DFT results

We ran BLYP on hexagonal NaCdP (P63mc, No. 186) (remark: without LO-TO splitting) and found that its highest Γ-point phonon frequency is 247 1/cm.

When orthorhombic AgCu5Sn2 (Pmm2, No. 25) is calculated with DFT (r2SCAN), the cell parameter a is 4.329 angstrom, the ρ is 9.228 g/cc and the mean nearest-neighbour (NN) spacing is 2.645 angstrom.

As measured, TlCl (Pm-3m) has a smallest direct gap of 3.41 eV (CsCl structure, 4.2 K, X6+ to X6-). When cubic thallium monochloride (Pm-3m, No. 221) is calculated with DFT (r2SCAN), the computed minimum vertical band gap is 2.508 eV.

We ran DFT (PBEsol) on tetragonal Mn2Fe2Co10NiPd (I4/mmm, No. 139) and found that its cell parameter a is 4.985 angstrom, its cell length c is 13.91 angstrom, its ρ is 9.379 g/cc, its mean nearest-neighbour (NN) spacing is 2.448 angstrom, its shortest Mn–neighbor distance in the first coordination shell is 2.436 angstrom and its d_max from Mn to its first coordination shell is 2.493 angstrom.